Simulation summary

| formula | symmetry | theory | formation energy from the elements [eV atom⁻¹] | observed |
|---|---|---|---|---|
| In2O3 | No. 62 | r2SCAN | -1.7 | In2O3 (Ia-3): formation enthalpy = -221.3 kcal/mol (298 K) |
| HfO2 | P42/nmc | PBE | -3.4 | HfO2 (phase not stated): formation enthalpy = -273.6 kcal/mol (298.15 K, combustion calorimetry) |
| BaZrSi2O7 | No. 74 | SevenNet-l3i5+D3(BJ) (machine-learned potential) | -2.7 | - |
| CoRh2Ni3Al6 | No. 25 | SevenNet-0 (machine-learned potential) | -0.8 | - |